DFT results

Crystal, Space group, Case, Functional, Result, measured
Pb4Zr2C3Ge3, P3m1, -, DFT-r2SCAN, density of states within about 0.4 eV of the Fermi level 0.410 states/eV per atom, -
Nb2O5, I4/mmm, at 5 GPa, LAK, theoretical band gap 1.67 eV, Nb2O5 (U3O8 type) at ambient pressure: band gap 3.3 eV
ZnCdTe2, P3m1, -, DFT (LDA), volume 30.1 Å³ per atom, -
CuPt3, Pmmm, -, PW91, density of states within about 0.2 eV of the Fermi level 1.388 states/eV per atom, -